Calculated properties

r²SCAN predicts that Mg2ZnAl3 [Cm] has a 400–700 nm absorption cross section per volume of a sphere in water in the small-particle limit of 5.7 μm²/μm³ and a 700–1350 nm absorption cross section per volume of a sphere in water in the small-particle limit of 2.8 μm²/μm³.

r²SCAN gives Y4SnPS2 [P2/m] a 400–700 nm absorption cross section per volume of a sphere in water in the small-particle limit of 16 μm²/μm³ and a 700–1350 nm absorption cross section per volume of a sphere in water in the small-particle limit of 10 μm²/μm³.